Simulation summary

When a C atom (in C12H33N4Ti; bonded to 3 H and C; one of 4 alike) of reacted Ti(NEtMe)4 (turned into C12H33N4Ti (with H from the slab, on O)) on α-cristobalite SiO2(101) with 4.9 single silanols per nm² (coverage 0.61 per nm²) is calculated with r2SCAN on r2SCAN+rVV10 geometries (remark: other products may be lower), the Bader charge of C (ground state) is 0.00 e, the Bader charge of C (with the core hole, counting its charge) is -1.08 e, the adsorbate's gain of Bader electrons with the core hole (which overstates the charge transfer) is 0.07 and the range of the initial-state C 1s shifts over the like atoms (highest less lowest) is 0.24 eV.

When the reaction Si-CH3 + H2 → Si-H + CH4 of one molecule with one Si-CH3 bond in amorphous organosilicate dielectric (SiCOH) containing one -CH3 group per silicon atom (simulated as Si<sub>22</sub>C<sub>22</sub>O<sub>33</sub>H<sub>66</sub>) (lowest value found among bonds of this type) is calculated with PBE0-D3(BJ) on r2SCAN+rVV10 geometries (remark: barely checked against measurements; the glass is a bond-switching model; probably about 0.2 eV too low, to judge by coupled cluster on molecules), the transition-state energy (relative to the free gas and the empty glass) is 2.81 eV.